orthorhombic Rb2AgTaS4(010) surface in Fddd (film thickness 6.8 Å) was studied in hybrid DFT (HSE06), where its γ_surf equals 0.16 J/m^2.

monoclinic PtNi3Si4(010) surface in P2_1/m (film thickness 3.4 Å) was studied in DFT (PBEsol), where its γ_surf equals 1.66 J/m^2.

The (100) surface of Sc2Ru3In in Cmmm (4.4 Å film) was studied in PET-OMAD-S (machine-learned potential), where its γ_surf equals 1.77 J/m^2.

trigonal RuNi(11-20) surface in P3m1 (film thickness 5.3 Å) was studied in PET-OMat-S (machine-learned potential), where its γ_surf equals 2.59 J/m^2.

α-Sr2VO4(100) surface in I4/mmm (film thickness 9.4 Å) was studied in DFT (r2SCAN), where its γ_surf equals 1.16 J/m^2.

tetragonal BaCa2Mg(110) surface in P4/mmm (film thickness 5.5 Å) was studied in WC (remark: doubtful: it includes the strain energy of another functional's geometry), where its γ_surf equals 0.46 J/m^2.

Within PET-OMAD-S (machine-learned potential), the (100) surface of KAg2SbSe4 in I-42m (14.0 Å film) (remark: doubtful: the cells may differ in a second way, such as a distortion that only some of them made, so their differences needn't come from the stated change) is found to have a γ_surf of 0.14 J/m^2.

tetragonal ZrTa2N(100) surface in P4/nmm (film thickness 6.6 Å) was studied in BEEF-vdW (remark: doubtful: it includes the strain energy of another functional's geometry), where its γ_surf equals 2.61 J/m^2.

monoclinic Pt3Si(110) surface in C2/m (film thickness 9.1 Å) was studied in DFT (PBEsol), where its γ_surf equals 1.68 J/m^2.

rhombohedral NiAgCu4Al2(11-20) surface in R3m (film thickness 6.2 Å) was studied in r2SCAN+rVV10 (remark: doubtful: it includes the strain energy of another functional's geometry), where its γ_surf equals 1.71 J/m^2.

Within PET-OMat-S (machine-learned potential), monoclinic Ti6C3N2(110) surface in C2/m (film thickness 8.7 Å) is found to have a γ_surf of 2.44 J/m^2.

Within DFT (r2SCAN), orthorhombic CsNa2H3(010) surface in Immm (film thickness 9.5 Å) is found to have a γ_surf of 0.24 J/m^2.

Within hybrid DFT (HSE06), the (110) surface of Rb3TaSe2Po2 in Fmm2 (21.2 Å film) is found to have a γ_surf of 0.14 J/m^2.

The (001) surface of TiNiAl2 in Cmcm (15.6 Å film) was studied in hybrid DFT (HSE06) (remark: doubtful: it includes the strain energy of another functional's geometry), where its γ_surf equals 2.37 J/m^2.

Within GAM, rhombohedral Ga5PAs3Sb(11-20) surface in R3m (film thickness 8.1 Å) (remark: doubtful: it includes the strain energy of another functional's geometry) is found to have a γ_surf of 0.39 J/m^2.

monoclinic WAs2(010) surface in C2/m (film thickness 8.2 Å) was studied in DFT (PBEsol), where its γ_surf equals 1.58 J/m^2.

Within DFT (r2SCAN), the (100) surface of Co2Pt2Ni3 in C2/m (12.0 Å film) is found to have a γ_surf of 2.45 J/m^2.

The (010) surface of CoPt5 in Cmmm (5.8 Å film) was studied in DFT (PBEsol), where its γ_surf equals 2.09 J/m^2.

Within DFT-LDA, the (010) surface of Sc5GaN6 in C2/m (9.4 Å film) (remark: doubtful: it includes the strain energy of another functional's geometry) is found to have a γ_surf of 2.83 J/m^2.

orthorhombic FePd5(010) surface in Cmmm (film thickness 17.2 Å) was studied in PET-OMat-S (machine-learned potential), where its γ_surf equals 1.47 J/m^2.

Within DFT (r2SCAN), tetragonal BaAg2InSe4(100) surface in I-42m (film thickness 3.6 Å) is found to have a γ_surf of 0.37 J/m^2.

tetragonal CaAl4(100) surface in I4/mmm (film thickness 6.4 Å) was studied in r2SCAN+D4 (remark: doubtful: it includes the strain energy of another functional's geometry), where its γ_surf equals 1.00 J/m^2.

Within DFT (PBEsol), tetragonal WMo2O6(100) surface in P4_2/mnm (film thickness 9.8 Å) is found to have a γ_surf of 1.51 J/m^2.

Within N12, orthorhombic PbSn2Te3(100) surface in Immm (film thickness 9.0 Å) (remark: doubtful: it includes the strain energy of another functional's geometry) is found to have a γ_surf of 0.12 J/m^2.

hexagonal Sr2Mg6Zn3(10-10) surface in P-62m (film thickness 22.1 Å) was studied in r2SCAN+D3(BJ)-ATM (remark: doubtful: it includes the strain energy of another functional's geometry), where its γ_surf equals 0.77 J/m^2.

Within DFT (r2SCAN), tetragonal MgLaIrSi2(100) surface in I-4m2 (film thickness 6.2 Å) is found to have a γ_surf of 1.52 J/m^2.

Within MACE-MPA-0+D3(BJ) (machine-learned potential), hexagonal LaBr3(0001) surface in P6_3/m (film thickness 11.1 Å) is found to have a γ_surf of 0.46 J/m^2.

Within r2SCAN+D3(BJ), orthorhombic CaZn2AlSi(010) surface in Imm2 (film thickness 12.3 Å) (remark: doubtful: it includes the strain energy of another functional's geometry) is found to have a γ_surf of 1.26 J/m^2.

Within hybrid DFT (HSE06), tetragonal Y5Ag(101) surface in P4/mmm (film thickness 13.6 Å) (remark: doubtful: it includes the strain energy of another functional's geometry) is found to have a γ_surf of 1.10 J/m^2.

Within r2SCAN+SOC, rhombohedral Ta2Nb5(0001) surface in R-3m (film thickness 13.3 Å) is found to have a γ_surf of 2.89 J/m^2.

Within SevenNet-l3i5 (machine-learned potential), trigonal YGaGe(11-20) surface in P3m1 (film thickness 6.2 Å) is found to have a γ_surf of 0.73 J/m^2.

trigonal NaLi2LaP2(11-20) surface in P-3m1 (film thickness 10.7 Å) was studied in optB88-vdW (remark: doubtful: it includes the strain energy of another functional's geometry), where its γ_surf equals 1.07 J/m^2.